First-principles data

CuBiO3 in P21/c, (001) surface, 12.6 Å film; HSE06 hybrid DFT; surface formation energy 0.3 J m⁻²
monoclinic NaBiHf<sub>2</sub>O<sub>6</sub> in C2/m, Nb<sub>Hf</sub> center, substitution level 1/6; r2SCAN+D3(BJ) (remark: doubtful: it includes the strain energy of another functional's geometry); substitution energy E<sub>sub</sub> 2.6 eV
tetragonal Ba<sub>2</sub>IrO<sub>4</sub> in I4/mmm, In<sub>Ir</sub> center, substitution level 1/5; r2SCAN meta-GGA; D(E) averaged from about 0.4 eV below to about 0.4 eV above E<sub>F</sub> 0.418 states/eV per atom
BaV2O6 in C222, Nb substituting for V (site 1 of 2), 1 in 6; HSE06 hybrid DFT; cell length a 8.461 Å; cell length b 12.94 Å; lattice parameter c 8.001 Å; mean dopant–neighbour distance over the 4 closest atoms 1.849 Å; volumetric strain based on volume per atom 1.976 %
tetragonal CeSnS<sub>4</sub> in P4/mmm; HSE06 hybrid DFT; calculated bandgap energy 0.0 eV
monoclinic PdBr<sub>3</sub> in C2/m, 2D sheet, 1 ML; optB88-vdW (remark: doubtful); D(E) averaged from about 0.2 eV below to about 0.2 eV above E<sub>F</sub> 1.903 states/eV per atom
BaIn4Ga3 in P4/mmm, neutral Ga-on-In antisite, 32-atom cell; r2SCAN+D4+SOC; D(E) averaged from about 0.4 eV below to about 0.4 eV above E<sub>F</sub> 0.308 states/eV per atom
monoclinic CaRuPb<sub>2</sub>O<sub>6</sub> in P2<sub>1</sub>/c; r2SCAN meta-GGA; net magnetic moment μ 0.2 μ_B/atom